According to r²SCAN+rVV10, Na3InS3 (space group C2/c) has a Pugh's ratio B/G of 2.48, a longitudinal sound velocity of 4.06 km s⁻¹, a transverse elastic wave velocity v_t of 2.08 km s⁻¹, an average speed of sound of 2.33 km s⁻¹, a Debye characteristic temperature of 238 K and a minimum phonon thermal conductivity of 0.54 W/m-K. At the r²SCAN+SOC level, P₁₁Tl₃ (space group #8) shows a hole-band spin splitting of 16 meV, a spin splitting Δ_CB of 94 meV and a coefficient α of the linear-in-k spin splitting in the conduction band of 0.71 eV Å. According to DFT-r2SCAN, ordered Ta₀.₈Nb₀.₂W (space group #123) has a N_5d(E_F) of Ta in states/(eV·Ta atom) of 0.50, a N_4d(E_F) of Nb in states/(eV·Nb atom) of 0.50 and a N_5d(E_F) of W in states/(eV·W atom) of 0.76. According to r²SCAN+rVV10 shifted to the HSE06 gap, K₂La₂Se₆U (space group #12) has a n(589 nm, E ⊥ ab) of 2.08, a real part of the refractive index at 589 nm with the electric field 24° off the a axis of 2.29 and a n (λ = 589 nm, E at 24° to b) of 2.29. According to DFT-r2SCAN, H₇Mg₂Sm (space group #92) (remark: 4f levels left out) has a slope of E_g versus pressure of 5.8 meV/GPa, a calculated volumetric deformation potential of the energy gap of -0.41 eV, a calculated direct-gap volume deformation potential a_V of -0.26 eV and a modulus of hydrostatic compression of 70.6 GPa. At the DFT-r2SCAN level, NiRh₂Si₃Y₂ (space group #38) shows an elastic shear modulus of 81.1 GPa, an E of 206 GPa, a lateral contraction ratio ν of 0.27, a density ρ of 6.47 g/cm³, a modulus of hydrostatic compression of 147 GPa and a universal anisotropy index (5G_V/G_R + K_V/K_R − 6) of 0.12. According to DFT-r2SCAN, Ag6Zn3Al (space group P21/m) has a shortest Ag–Al bond length of 2.69 Å, a shortest Ag–Zn bond length of 2.71 Å and a nearest-neighbour Ag–Ag distance of 2.80 Å. At the r²SCAN+SOC level, BaCu₂S₃SeSi (space group #1) shows a r²SCAN energy gap with spin-orbit interaction of 1.85 eV. At the r²SCAN+rVV10 level, Na₂PuSbSe₄ (space group #10) shows an effective density of states in the valence band at room temperature of 3.4e+20 per cm³, a ΔE to next VB (same spin) of 0.00 eV and an energy spacing ΔE between the α- and β-spin valence-band tops of 0.48 eV. At the DFT-r2SCAN level, Ba₂GeInPd₆ (space group #12) shows a mean net atomic charge of Ba from Bader analysis of 1.33 e, a mean net atomic charge of Pd from Bader analysis of -0.53 e, a mean net atomic charge of In from Bader analysis of 0.35 e and a mean net atomic charge of Ge from Bader analysis of 0.18 e. At the r²SCAN+U level, F₇Fe₄O (space group #9) shows a Fe 3d electron count per atom (filled states) of 6.0, a barycentre of the filled part of the Fe 3d band referenced to the valence band edge E_v of -4.23 eV, an O 2p electron count per atom (filled states) of 5.1, a barycentre of the filled part of the O 2p band referenced to the valence band edge E_v of -3.53 eV, a F 2p electron count per atom (filled states) of 5.7 and a barycentre of the filled part of the F 2p band referenced to the valence band edge E_v of -5.76 eV. At the r²SCAN+rVV10 level, Bi₂Ge₃S₆ (space group #160) shows a Bi 6s electron count per atom (filled states) of 2.0, an E_F-referenced center of mass of the occupied Bi 6s partial DOS of -11.46 eV, a Bi 6p electron count per atom (filled states) of 2.3, a Ge 4s electron count per atom (filled states) of 1.8, an E_F-referenced center of mass of the occupied Ge 4s partial DOS of -7.12 eV and a Ge 4p electron count per atom (filled states) of 1.9. At the r²SCAN+rVV10 level, CsCoNpS3 (space group Cmcm) shows a total magnetic moment per atom of 0.00 μB per atom. At the r²SCAN+SOC level, S₅SiY₂ (space group #14) shows a hole-band spin splitting of 0.00 meV, a valence-band spin-splitting coefficient α of 0.00 eV Å, a spin splitting Δ_CB of 0.00 meV and a coefficient α of the linear-in-k spin splitting in the conduction band of 0.00 eV Å. According to r²SCAN+rVV10, ordered Cs₁.₅Rb₀.₅AuAs (space group #6) has a Cs 5p electron count per atom (filled states) of 6.0, a barycentre of the filled part of the Cs 5p band referenced to the valence band edge E_v of -9.90 eV, a Rb 4p electron count per atom (filled states) of 6.0, a barycentre of the filled part of the Rb 4p band referenced to the valence band edge E_v of -12.61 eV, an Au 5d electron count per atom (filled states) of 9.7 and a barycentre of the filled part of the Au 5d band referenced to the valence band edge E_v of -3.91 eV. According to DFT-r2SCAN, NbPdTa (space group #107) has a Ta 5d electron count per atom (filled states) of 4.0, an E_F-referenced center of mass of the occupied Ta 5d partial DOS of -2.11 eV, a Nb 4d electron count per atom (filled states) of 4.2, an E_F-referenced center of mass of the occupied Nb 4d partial DOS of -1.99 eV, a Pd 4d electron count per atom (filled states) of 9.2 and an E_F-referenced center of mass of the occupied Pd 4d partial DOS of -3.64 eV.